Calculations on an H on metal at an O vacancy holding one H (charge +1) in amorphous In-Zn oxide (In:Zn = 5:1) with HSE06 on r2SCAN geometries (remark: such values missed their lab check, which had only other elements; a learned potential made the glass; some sites include a lasting rearrangement of the glass) yield a mean abs(C_Q) of ²H over 4 sites coordinated by 1 In and 1 Zn of 0.060 MHz.
Calculations on an H on metal at an O vacancy holding two H (charge 0) in amorphous mixed oxide of indium, gallium and zinc in the atomic proportions 1:4:1 with HSE06 on r2SCAN geometries (remark: such values missed their lab check, which had only other elements; a learned potential made the glass; some sites include a lasting rearrangement of the glass) yield a site-averaged ²H NMR quadrupolar coupling magnitude C_Q (16 sites) of 0.071 MHz, a ²H nuclear quadrupole coupling constant C_Q (absolute value, minimum over 16 sites) of 0.042 MHz, a magnitude of the ²H NQCC C_Q, highest of 16 sites of 0.099 MHz, a spread (1 s.d.) in the absolute value of the nuclear quadrupole coupling constant C_Q of ²H among 16 sites of 0.016 MHz, a ⟨abs(C_Q)⟩ of ²H over 6 sites bonded to 1 Ga of 0.076 MHz and a mean abs(C_Q) of ²H over 3 sites coordinated by 1 Ga and 1 Zn of 0.072 MHz.
Calculations on a hydroxyl's H at interstitial H (charge -1; with two electrons trapped on metals) in amorphous mixed oxide of indium, gallium and zinc in the atomic proportions 2:3:1 with r²SCAN (remark: such values missed their lab check, which had only other elements; a learned potential made the glass; some sites may ionize in a larger cell; some sites aren't minima in HSE06; some sites include a lasting rearrangement of the glass; most sites are probably less stable than at charge +1) yield a magnitude of the ²H NQCC C_Q, 4-site average for O–H groups bound through O to 2 In and 1 Zn of 0.201 MHz, a ²H quadrupole coupling constant magnitude C_Q averaged over the 3 sites where the parent O is coordinated by 3 In of 0.239 MHz, a magnitude of the ²H NQCC C_Q, 7-site average for O–H groups bound through O to 1 In and 1 Ga of 0.179 MHz and a magnitude of the ²H NQCC C_Q, 3-site average for O–H groups bound through O to 1 In and 1 Zn of 0.258 MHz.
With HSE06 on r2SCAN geometries, we obtain for a hydroxyl's H at interstitial H (charge +1) in amorphous mixed oxide of indium, gallium and zinc in the atomic proportions 1:2:1 (remark: such values missed their lab check, which had only other elements; a learned potential made the glass; some sites include a lasting rearrangement of the glass) a magnitude of the ²H NQCC C_Q, 3-site average for O–H groups bound through O to 2 In and 1 Zn of 0.266 MHz, a magnitude of the ²H NQCC C_Q, 5-site average for O–H groups bound through O to 1 In and 1 Ga of 0.203 MHz and a size of the quadrupole coupling C_Q of ²H (mean over the 3 sites where its O is bonded to 1 In, 1 Ga and 1 Zn) of 0.218 MHz.
With r²SCAN, we obtain for a hydroxyl's H at interstitial H (charge +1) in a-GaZnO (Ga:Zn = 2:1) (remark: such values missed their lab check, which had only other elements; a learned potential made the glass; some sites include a lasting rearrangement of the glass) a magnitude of the ²H NQCC C_Q, 8-site average for O–H groups bound through O to 1 Ga and 2 Zn of 0.248 MHz.
Calculations on an H on metal at an O vacancy holding one H (charge +1) in a-GaZnO (Ga:Zn = 1:5) with r²SCAN (remark: such values missed their lab check, which had only other elements; a learned potential made the glass; some sites include a lasting rearrangement of the glass) yield a site-averaged ²H NMR quadrupolar coupling magnitude C_Q (22 sites) of 0.061 MHz, a ²H nuclear quadrupole coupling constant C_Q (absolute value, minimum over 22 sites) of 0.036 MHz, a magnitude of the ²H NQCC C_Q, highest of 22 sites of 0.093 MHz, a spread (1 s.d.) in the absolute value of the nuclear quadrupole coupling constant C_Q of ²H among 22 sites of 0.015 MHz, a mean abs(C_Q) of ²H over 8 sites coordinated by 1 Ga and 1 Zn of 0.073 MHz and a ⟨abs(C_Q)⟩ of ²H over 8 sites bonded to 2 Zn of 0.059 MHz.
With r²SCAN, we obtain for a hydroxyl's H at interstitial H (charge +1) in amorphous InGaZnO4 of low density (5.24 g/cm³) (remark: such values missed their lab check, which had only other elements; a learned potential made the glass; some sites aren't minima in HSE06; some sites include a lasting rearrangement of the glass) a site-averaged ²H NMR quadrupolar coupling magnitude C_Q (36 sites) of 0.265 MHz, a ²H nuclear quadrupole coupling constant C_Q (absolute value, minimum over 36 sites) of 0.183 MHz, a magnitude of the ²H NQCC C_Q, highest of 36 sites of 0.304 MHz and a spread (1 s.d.) in the absolute value of the nuclear quadrupole coupling constant C_Q of ²H among 36 sites of 0.032 MHz.
With HSE06 on r2SCAN geometries, we obtain for an H on metal at an O vacancy holding two H (charge 0) in amorphous mixed oxide of indium, gallium and zinc in the atomic proportions 3:2:1 (remark: such values missed their lab check, which had only other elements; a learned potential made the glass; some sites include a lasting rearrangement of the glass) a site-averaged ²H NMR quadrupolar coupling magnitude C_Q (16 sites) of 0.073 MHz, a ²H nuclear quadrupole coupling constant C_Q (absolute value, minimum over 16 sites) of 0.048 MHz, a magnitude of the ²H NQCC C_Q, highest of 16 sites of 0.109 MHz, a spread (1 s.d.) in the absolute value of the nuclear quadrupole coupling constant C_Q of ²H among 16 sites of 0.015 MHz, a mean abs(C_Q) of ²H over 3 sites coordinated by 1 Ga and 1 Zn of 0.083 MHz and a mean abs(C_Q) of ²H over 6 sites coordinated by 1 In and 1 Ga of 0.068 MHz.
With HSE06 on r2SCAN geometries, we obtain for a hydroxyl's H at interstitial H (charge +1) in a-InGaO (In:Ga = 1:2) (remark: such values missed their lab check, which had only other elements; a learned potential made the glass; some sites aren't minima in HSE06; some sites include a lasting rearrangement of the glass) a site-averaged ²H NMR quadrupolar coupling magnitude C_Q (32 sites) of 0.226 MHz, a ²H nuclear quadrupole coupling constant C_Q (absolute value, minimum over 32 sites) of 0.161 MHz, a magnitude of the ²H NQCC C_Q, highest of 32 sites of 0.290 MHz, a spread (1 s.d.) in the absolute value of the nuclear quadrupole coupling constant C_Q of ²H among 32 sites of 0.041 MHz, a ²H quadrupole coupling constant magnitude C_Q averaged over the 7 sites where the parent O is coordinated by 2 Ga of 0.243 MHz and a magnitude of the ²H NQCC C_Q, 7-site average for O–H groups bound through O to 2 In and 1 Ga of 0.199 MHz.
With LAK on r2SCAN geometries, we obtain for an H on metal at an O vacancy holding one H (charge -1; with two electrons trapped on metals) in amorphous mixed oxide of indium, gallium and zinc in the atomic proportions 10:1:1 (remark: such values missed their lab check, which had only other elements; a learned potential made the glass; most sites may ionize in a larger cell; some sites aren't minima in HSE06; some sites include a lasting rearrangement of the glass; most sites are probably less stable than at charge +1) a site-averaged ²H NMR quadrupolar coupling magnitude C_Q (23 sites) of 0.057 MHz, a ²H nuclear quadrupole coupling constant C_Q (absolute value, minimum over 23 sites) of 0.035 MHz, a magnitude of the ²H NQCC C_Q, highest of 23 sites of 0.087 MHz, a spread (1 s.d.) in the absolute value of the nuclear quadrupole coupling constant C_Q of ²H among 23 sites of 0.014 MHz, a ⟨abs(C_Q)⟩ of ²H over 5 sites bonded to 1 In of 0.058 MHz and a ⟨abs(C_Q)⟩ of ²H over 12 sites bonded to 2 In of 0.052 MHz.